DFT results

Formula	Space group	Method	Remark	Mixing enthalpy with respect to C2/m In$_2$Hf$_2$O$_7$ and C2/m In$_2$Si$_2$O$_7$ [meV/atom]
HfIn$_2$SiO$_7$	Cm, no. 8	rSCAN	doubtful: it includes the strain energy of another functional's geometry	4.687